Formula, Space group, System, Theory, Remark, Result
monoclinic hafnia, P2_1/c, "Ti–Si defect pair (Ti_Hf–Si_Hf), charge -1, spin 1/2, about C1 symmetry, nucleus: Ti with 7 O at 2.01 to 2.33 Å and 1 Si at 2.83 Å, part of the defect and with the most spin", DD-PBE0 on HSE06 geometries, not checked against measurements, ⁴⁷Ti quadrupolar coupling constant -48.9 MHz
rutile (titanium dioxide), -, "Pd substituting for Ti (Pd_Ti), charge -1, spin 1/2, about D2h symmetry, nucleus: Ti with 6 O at 1.87 to 2.00 Å, 3.58 Å from the atom with the most spin, mean of 4 alike", DD-PBE0 on HSE06 geometries, not checked against measurements, ⁴⁷Ti quadrupolar coupling constant -27.6 MHz
wurtzite aluminum nitride, P6_3mc, "Ti–C defect pair (Ti_Al–C_N), charge -1, spin 1/2, about Cs symmetry, nucleus: Ti with 1 C at 1.93 Å and 3 N at 2.02 to 2.10 Å, part of the defect and with the most spin", HSE06, "not checked against measurements; the sign means little, as η is near 1", ⁴⁷Ti quadrupolar coupling constant -32.1 MHz; electric field gradient asymmetry parameter 0.95